AlB3N2P2 [No. 8] by r2SCAN+D3(BJ) (remark: doubtful) => hole mass (harmonic mean over directions) 0.606 m_e